First-principles data

When Mg3NiO4 [Pm-3m] (temperature: 300) is calculated with r2SCAN+U (remark: without scattering by spins), the lattice thermal conductivity along the most conductive direction at 300 K (BTE, r2SCAN+U) is 39.15 W/(m K), the κ_l,avg (300 K, isotopically pure, BTE, r²SCAN+U) is 41.33 W/(m K), the lattice thermal conductivity along the a axis at 300 K from the Boltzmann transport equation with r2SCAN+U is 39.15 W/(m K), the lattice thermal conductivity along the b axis at 300 K (BTE, r2SCAN+U) is 39.15 W/(m K) and the c-axis lattice thermal conductivity at 300 K from the Boltzmann transport equation with r2SCAN+U is 39.15 W/(m K).

We ran anisotropic Eliashberg theory in r2SCAN on ZrNb8 [R-3] and found that its anisotropic Migdal–Eliashberg critical temperature T_c calculated with r²SCAN is 21.0 K.

We ran DFT (r2SCAN) on Hg2Ga3 [I-43d] and found that its formation energy per atom is 0.18 eV atom⁻¹.

When Sc3MgZr4VTc15 [P3m1] is calculated with DFT (PBEsol), the magnetic moment per atom is 0.00 μB per atom.

When NiAu3O6 [C2/c] (temperature: 300, grain: 50) is calculated with r2SCAN+U (remark: without scattering by spins), the lattice thermal conductivity along the most conductive direction at 300 K (BTE, r2SCAN+U) is 17.97 W/(m K), the κ_l,avg (300 K, isotopically pure, BTE, r²SCAN+U) is 16.72 W/(m K), the lattice thermal conductivity along the a axis at 300 K from the Boltzmann transport equation with r2SCAN+U is 16.74 W/(m K), the lattice thermal conductivity along the b axis at 300 K (BTE, r2SCAN+U) is 17.97 W/(m K) and the c-axis lattice thermal conductivity at 300 K from the Boltzmann transport equation with r2SCAN+U is 15.78 W/(m K).

When Na3AuB3H3 [Im-3] is calculated with DFT (r2SCAN), the magnetic moment per atom is 0.00 μB per atom.

We ran r2SCAN with independent particles and HSEsol's gap, at long wavelengths on HgZnSi2As4 [Pc] (gap: own, wavelength: 1064, thickness: 500) and found that its n(0) (IPA) is 3.38 and its IPA birefringence Δn(0) in the static limit is 0.054.

We ran DFT (r2SCAN) on KHg2AlTe4 [C2221] and found that its calculated band gap E_g is 0.59 eV.